DFT results

Within transition-state theory on r²SCAN+rVV10, methoxo(methyl)bis(methylcyclopentadienyl)hafnium adsorbed on amorphous HfO2 with 6.7 × 10¹⁴ F atoms/cm² (A = 1.19 nm², P = 10 Pa) (remark: not checked against measurements; one patch of a glass that a learned potential made; the slab has a lower form) is found to have a log10 of the equilibrium fractional coverage by the intact molecule, ignoring reactions (250 °C) of 0.0.

Within optB88-vdW//r²SCAN+rVV10, the reaction Si-H* + RuCp2 → Si-Ru(C5H5)* + CpH (RuCp2 = bis(cyclopentadienyl)ruthenium) on α-cristobalite SiO2(101) slab with 4.9 Si-H terminations per nm² of surface (1.63 nm² supercell) (remark: r2SCAN+rVV10 missed its lab check on barriers) is found to have an activation barrier (from the adsorbed state) of 2.25 eV and a transition-state energy (relative to the separated reactants) of 1.65 eV.

Within transition-state theory on optB88-vdW//r²SCAN+rVV10, the reaction [C8H18O3P]* + Mo(CO)6 → [C8H18O3P]Mo(CO)5* + CO at a full inhibitor layer of octylphosphonic acid (bound by OctPO3H2 → PC8H18O3* + ½ H2; 5.0 per nm²) on pristine TiN(100) (A = 1.78 nm², P = 10 Pa) (remark: not checked against measurements; from a constrained structure, not a true saddle; the final products' energy is unknown; with estimated vibrations) is found to have a log10 of the net rate per site in s⁻¹, ignoring competing reactions (150 °C) of -42.5, a log10 of the net rate per site in s⁻¹, ignoring competing reactions (250 °C) of -34.8 and a log10 of the net rate per site in s⁻¹, ignoring competing reactions (350 °C) of -29.5.

Tetrakis(tert-butoxo)hafnium adsorbed on a full inhibitor layer of (dimethylamino)trimethylsilane (bound by SiMe3(NMe2) → SiC5H14N* + ½ H2; 1.9 per nm²) on bare Ru(0001) (1.57 nm² cell) was studied in transition-state theory on optB88-vdW//r²SCAN+rVV10 (remark: not checked against measurements; with estimated vibrations), where its log10 of the rate constant of molecular desorption in s⁻¹ (150 °C) equals 9.9 and its log10 of the rate constant of molecular desorption in s⁻¹ (250 °C) equals 12.0.

Within transition-state theory on optB88-vdW//r²SCAN+rVV10, the reaction [C6H5N]H* + MoO2(acac)2 → [C6H5N]MoO2(acac)* + Hacac (MoO2(acac)2 = bis(acetylacetonato)dioxomolybdenum) at a full inhibitor layer of aniline (bound by aniline → C6H6N* + ½ H2; 2.7 per nm²) on clean W(110) (A = 1.48 nm², P = 10 Pa) (remark: not checked against measurements; from a constrained structure, not a true saddle; with estimated vibrations) is found to have a log10 of the rate constant of the reaction from the adsorbed state in s⁻¹ (250 °C) of -2.4.